DFT results

- amorphous ZnO–In2O3–SnO2 (48.2 mol% ZnO, 20.5 mol% In2O3, 31.3 mol% SnO2): DFT-r2SCAN (remark: a learned potential made the glass) εs 15.260
- amorphous Ge15Te35Se50 (at.%): r²SCAN+rVV10 (remark: a learned potential made the glass) ε(0) 15.2
- amorphous (TiO2)0.6(La2O3)0.176(BaO)0.141(ZrO2)0.082: DFT-r2SCAN (remark: a learned potential made the glass) εs 22.171
- amorphous ZnO–MgO (79 mol% ZnO, 21 mol% MgO): DFT-r2SCAN (remark: a learned potential made the glass) εs 11.127
- amorphous (Al2O3)0.51(P2O5)0.29(Li2O)0.2: DFT-r2SCAN (remark: a learned potential made the glass) εs 6.319
- amorphous Ta72Hf15Zr13 oxide: DFT-r2SCAN (remark: a learned potential made the glass) εs 18.124
- amorphous (HfO2)0.53(TiO2)0.25(SiO2)0.22: DFT-r2SCAN (remark: a learned potential made the glass) εs 17.164
- amorphous Si62Ca38 oxynitride with 9% N: DFT-r2SCAN (remark: a learned potential made the glass) εs 8.328
- amorphous Si15Sb9Te76 (at.%): DFT-r2SCAN (remark: a learned potential made the glass) εs 21.035
- amorphous Al53Ti47 oxide: DFT-r2SCAN (remark: a learned potential made the glass) εs 16.806
- amorphous (In2O3)0.818(SiO2)0.182: DFT-r2SCAN (remark: a learned potential made the glass) εs 15.937
- amorphous Hf51Zr24La18Y7 oxide: DFT-r2SCAN (remark: a learned potential made the glass) εs 21.025
- amorphous (SiO2)0.684(ZrO2)0.246(B2O3)0.07: DFT-r2SCAN (remark: a learned potential made the glass) εs 6.430
- amorphous Al69B21Li5Si5 oxide: DFT-r2SCAN (remark: a learned potential made the glass) εs 7.308
- amorphous Sn77In17Al6 oxide: DFT-r2SCAN (remark: a learned potential made the glass) εs 15.329
- amorphous SiO2–GeO2 (86 mol% SiO2, 14 mol% GeO2): DFT-r2SCAN (remark: a learned potential made the glass) εs 4.062
- amorphous (Al2O3)0.19(SiO2)0.298(TiO2)0.274(HfO2)0.238: DFT-r2SCAN (remark: a learned potential made the glass) εs 11.314
- amorphous As15Ge10Se69S6: DFT-r2SCAN (remark: a learned potential made the glass) εs 8.470
- amorphous (ZrO2)0.76(Ta2O5)0.17(HfO2)0.07: DFT-r2SCAN (remark: a learned potential made the glass) εs 22.356
- amorphous (SiO2)0.734(Al2O3)0.107(P2O5)0.077(MgO)0.083: DFT-r2SCAN (remark: a learned potential made the glass) εs 4.327
- amorphous (GeO2)0.631(BaO)0.235(Al2O3)0.07(TiO2)0.064: DFT-r2SCAN (remark: a learned potential made the glass) εs 9.492
- amorphous Ge44Si22Se34 (at.%): DFT-r2SCAN (remark: a learned potential made the glass) εs 16.707
- amorphous (La2O3)0.201(GeO2)0.351(TiO2)0.351(Ta2O5)0.097: DFT-r2SCAN (remark: a learned potential made the glass) εs 18.898
- amorphous Ge25Sn7Se41S27: DFT-r2SCAN (remark: a learned potential made the glass) εs 8.606